Computed values

compound; system; theory; remark; result
bare W(110); inhibitor layer of 2,2,6,6-tetramethyl-3,5-heptanedione (enol) (bound by Hthd → C11H19O2* + ½ H2), 1.48 nm² cell, 0.7 molecules per nm²; r2SCAN+rVV10; this form may be reached only by further steps; vacuum level relative to the Fermi level, E_vac − E_F 3.95 eV
bare Co(0001); reaction MoCl5 → MoCl4* + Cl* (dissociative adsorption), 0.84 nm² cell; r2SCAN+rVV10; -; change in zero-point energy from the separated reactants to the product 0.00 eV
gas-phase dissociative ionization e⁻ + tBuSH → tBu⁺ + SH + 2 e⁻; parent molecule: tert-butanethiol; B2GP-PLYP-D3(BJ)//ωB97X-D3(BJ); not checked against measurements; reaction threshold energy from thermochemistry at 0 K 9.67 eV
single adatom of Mo on Ru(0001) with one quarter of its top-layer sites taken by Cu; -; r2SCAN+rVV10; "the program warned about an electronic state; the slab's magnetism may be an artefact; the added element's arrangement is assumed"; "shortest adatom–Ru bond length at the global-minimum site 2.33 angstrom; h_ad at the global-minimum site (zero at the clean surface's outermost atom) 1.54 angstrom; Bader partial charge at the energetically preferred site 0.50 e; unsigned Hirshfeld spin moment of the adatom in its ground-state adsorption site 0.01 μ_B"
wurtzite Al0.75Sc0.25N with Ca on 18.8% of the cation sites and compensating vacancies on 6.25% of the N sites; stress-free, one quasi-random Al27Sc12Ca9N45 cell; r2SCAN+rVV10; this method missed its lab check; piezoelectric coupling coefficient k_t^2 23.6 %
pair of neutral V and Br atoms in vacuum; zero of energy at infinitely separated atoms, lowest electronic state obtained; scalar-relativistic CCSD(T); not checked against measurements; "pair potential V(r) at r = 0.4 Å 2666.9 eV; pair potential V(r) at r = 0.45 Å 1863.2 eV; pair potential V(r) at r = 0.5 Å 1343.9 eV; pair potential V(r) at r = 0.6 Å 762.9 eV; pair potential V(r) at r = 0.7 Å 468.4 eV; pair potential V(r) at r = 0.8 Å 294.5 eV"
gas-phase dissociation AlH2(OMe)⁺ → AlH(OMe) + H⁺; -; ωB97M-V//ωB97X-D3(BJ); not checked against measurements; D(0 K) 7.30 eV
gas-phase ion-pair formation e⁻ + MoCpH(CO)2 → MoCp(CO)2⁺ + H⁻ + e⁻; -; B2GP-PLYP-D3(BJ)//ωB97X-D3(BJ); "not checked against measurements; a ground state's spin is unsure"; reaction threshold energy from thermochemistry at 0 K 9.19 eV
a-HfO2 (6.7 OH/nm²); reaction OH* + Hthd → thd* + H2O (Hthd = 2,2,6,6-tetramethyl-3,5-heptanedione (enol)), supercell area of 2.39 nm²; rev-vdW-DF2//r2SCAN+rVV10; "not checked against measurements; one patch of a glass that a learned potential made; other bonds change too"; "reaction energy from the separated reactants to the separated products -0.29 eV; energy of desorption of the volatile product 0.86 eV"
amorphous SiO2 with 4.1 OH per nm²; "reaction O-H* + Ru(PhEt)(Et-chd) → O-Ru(PhEt)(Et-chd·H)* (Ru(PhEt)(Et-chd) = (1-ethyl-1,4-cyclohexadiene)(ethylbenzene)ruthenium) at a full inhibitor layer of bis(dimethylamino)dimethylsilane (bound by SiMe2(NMe2)2 + H* → SiC4H12N* + C2H7N; 2.1 per nm²), less one molecule per cell,, 1.45 nm² cell"; rev-vdW-DF2//r2SCAN+rVV10; "not checked against measurements; one patch of a glass that a learned potential made; the reference layer relaxed to a lower form; the slab has a lower form"; ΔE_rxn (separated reactants → adsorbed products) 0.14 eV
vacancy-compensated Ge-doped rocksalt Zn0.67Mg0.33O (Ge on 2.08% and vacancies on 2.08% of all cation sites); no applied stress, one SQS realization with cell contents Zn30Mg16GeO48; DFT-LDA; the same calculation in r2SCAN+rVV10 missed its lab check; energy above the wurtzite phase 10.3 meV per formula unit
LiNbO3-type TaLiO3; C replacing Ta; G₀W₀@r2SCAN + r2SCAN relaxation energies; "the host's gap is unsure; the carriers probably lie mostly on the host's atoms; not converged with the cell's size; not checked against measurements"; (3+/-) CTL above the VBM 1.78 eV
GaN; B–F complex (B_Ga–F_N), charge +2, Cs symmetry, local vibrational mode: the 7th highest of 9, in a phonon gap; DFT (r2SCAN); its lab check passed, but had no case like this; isotopic shift Δν in the harmonic approximation (¹⁰B relative to ¹¹B at the B atom of the defect) 4.9 cm^-1
clean Si-Co-Si trilayer-terminated CoSi2(111); N atom (bonded to H and 2 C) of intact adsorbed pyrrole, coverage 0.91 × 10¹⁴ cm⁻²; r2SCAN+rVV10; -; "N–H bond length 1.02 angstrom; smallest bond length d(N–C) 1.33 angstrom; d_max(N–C) 1.41 angstrom; height h above the top non-H atom of the adsorbate-free slab 2.5 angstrom"
reaction [Cr(OH)3(H2O)3](aq) ⇌ [Cr(OH)4(H2O)2]⁻(aq) + H⁺(aq); -; ωB97M-V/C-PCM//B3LYP-D4 with no outer waters and a literature proton hydration energy; the same calculation in ωB97M-V/SMD missed its lab check; pK_a at 25 °C 12.4
electron-impact ion-pair formation from gas-phase ReO2Cl giving ReOCl⁺ and O⁻; -; ωB97M-V//ωB97X-D3(BJ); not checked against measurements; reaction threshold energy from thermochemistry at 0 K 14.22 eV
BF2/Mo(110) adsorption system; -; rev-vdW-DF2; this method missed its lab check; E_f [HF(g)/BH3(g)/H2(g) reference] -3.41 eV
tetragonal (P42/nmc) ZrO2 with Y on 6.25% of the cation sites and compensating vacancies on 1.56% of the O sites; clamped to the polar phase's (111) plane at +3% biaxial strain, in its own lowest orientation, one quasi-random Zr30Y2O63 cell; DFT (PBEsol); "the same calculation in r2SCAN+rVV10 missed its lab check; the tetragonal cell is distorted, and is tetragonal only on average"; "⟨ε^S⟩, static relative permittivity 48.8; static permittivity normal to the film at fixed strain, with its fourfold axis at about 55° to the film's normal 28.5; minimum principal static dielectric constant (clamped, constant strain) 22.0; intermediate principal value of the clamped static dielectric tensor 41.9; largest principal static ε_r at constant strain 82.5"
bare Ir(111); "surface Ir atom (bonded to 9 Ir, and to As of the adsorbate; 0.1 Å above the adsorbate-free surface's top heavy atom) beside reacted AsH3 (split into As (on Ir) and 3 × H (on Ir)), coverage 0.98 per nm²"; r2SCAN ΔSCF on r2SCAN+rVV10 geometries; "its lab check passed, but had no case like this; other products may be lower"; "Ir 4f7/2 core-level binding energy (CLBE, Fermi-level reference, aligned to one measured peak) 60.45 eV; Ir 4f7/2 core-level shift with respect to the substrate line -0.35 eV; Ir 4f7/2 core-level shift excluding final-state screening, relative to the same line of the substrate -0.43 eV; final-state component of the Ir 4f7/2 CLS (referenced to the substrate line) 0.08 eV"
the reaction CH2C* → CH2* + C* on Cu(111); -; rev-vdW-DF2; this method missed its lab check; barrier height from the adsorbed reactant to the transition state 2.58 eV
complexation of aqueous Ti(OH)4(H2O)2 by C7H6O3 to form Ti(C7H4O3)(OH)2(H2O)2 plus 2 H2O; ligand, in any protonation state: salicylate; ωB97M-V/SMD//B3LYP-D4 with no outer waters; not checked against measurements, and ωB97M-V/SMD's mean absolute error on binding constants is 8.1 log units; "decimal logarithm of the equilibrium constant K at 25 °C 7.2; standard Gibbs free energy of reaction at 25 °C -40.8 kJ/mol"
amorphous In-Ga-Zn oxide (In:Ga:Zn = 1:1:2); "O atom (bonded to 2 In and 1 Ga; 3.17 Å from the defect) at interstitial H (charge -1; as H on metal; nearest metals Zn at 1.7 Å, In at 1.9 Å, Zn at 2.3 Å, Zn at 2.9 Å and Ga at 3.1 Å)"; DFT (r2SCAN); "such values missed their lab check; a learned potential made the glass; usually not the lowest form at this charge; includes a lasting rearrangement of the glass"; "oxygen-17 quadrupolar coupling C_Q 4.04 MHz; η_Q 0.54"
wurtzite Al0.67Sc0.33N with compensating vacancies on 2.08% of the cation sites and compensating vacancies on 2.08% of the N sites; stress-free, one quasi-random Al31Sc16N47 cell, uniform polarization reversal through the layered hexagonal structure; DFT (r2SCAN); "the same calculation in r2SCAN+rVV10 missed its lab check; real films switch at far lower fields"; "intrinsic coercive field from the maximum slope of the switching path, forward 11.5 MV/cm; intrinsic E_c from the steepest slope of the path (backward) 11.9 MV/cm"
adsorbate layer of OH on Al3Ta(110) with Al termination; A = 1.4 nm²; r2SCAN+rVV10//rev-vdW-DF2; "not checked against measurements; the surface itself rearranges; at best metastable in rev-vdW-DF2; lies above a mixture of thinner and denser layers in rev-vdW-DF2; may be far too high, as forms that rebuild the surface were set aside"; adsorbate formation energy averaged over the layer, 17.2 nm⁻², with chemical potentials set by H2O(g) and H2(g) -1.31 eV